Computed values

formula & symmetry & method & result \\
\hline
Bi$_{2}$GeS$_{4}$ & R$\bar{3}$m & r2SCAN+rVV10 & E$_{exf}$ 17.7 meV/Å^2; exfoliation energy excluding the vdW contribution 2.91 meV/Å^2 \\
GeTe & Cmcm & r2SCAN+D4 & E$_{exf}$ 17.0 meV/Å^2 \\
1T-RhTe2 & P-3m1 & r2SCAN+rVV10 & E$_{exf}$ 44.7 meV/Å^2; exfoliation energy excluding the vdW contribution 25.23 meV/Å^2 \\
Y$_{6}$C$_{2}$N & C2/m & r2SCAN+D4 & E$_{exf}$ 115.1 meV/Å^2; exfoliation energy excluding the vdW contribution 106.54 meV/Å^2 \\
TiS$_{3}$ & P2$_{1}$/m & vdW-DF-cx & E$_{exf}$ 24.1 meV/Å^2; monolayer ionization potential 5.471 eV; areal magnetization of an isolated monolayer 0 μB per nm²; calculated ΔE (lowest direct gap − fundamental gap, free-standing 1L) 0.00 eV; calculated band gap shift of the free-standing single layer relative to the bulk 0.04 eV \\
AlGeTe$_{3}$ & P$\bar{3}$1m & r2SCAN+D4 & E$_{exf}$ 14.1 meV/Å^2; exfoliation energy excluding the vdW contribution 3.36 meV/Å^2 \\
Cd$_{2}$CoBr$_{6}$ & P$\bar{3}$1m & r2SCAN+rVV10 & E$_{exf}$ 12.9 meV/Å^2; exfoliation energy excluding the vdW contribution 1.96 meV/Å^2 \\
ZrTe5 & Cmcm & r2SCAN+rVV10 & E$_{exf}$ 16.7 meV/Å^2; exfoliation energy excluding the vdW contribution 3.64 meV/Å^2 \\
Y$_{3}$N$_{2}$ & P$\bar{3}$m1 & r2SCAN+D4 & E$_{exf}$ 140.8 meV/Å^2; exfoliation energy excluding the vdW contribution 129.97 meV/Å^2 \\
GeSe$_{2}$ & P4$_{2}$/nmc & r2SCAN+rVV10 & E$_{exf}$ 19.6 meV/Å^2; exfoliation energy excluding the vdW contribution 6.14 meV/Å^2 \\
NbSe5 & P-1 & r2SCAN+rVV10 & E$_{exf}$ 19.8 meV/Å^2; exfoliation energy excluding the vdW contribution 4.92 meV/Å^2 \\
ScIn$_{2}$Te$_{4}$ & R$\bar{3}$m & r2SCAN+rVV10 & E$_{exf}$ 19.6 meV/Å^2; exfoliation energy excluding the vdW contribution 6.55 meV/Å^2 \\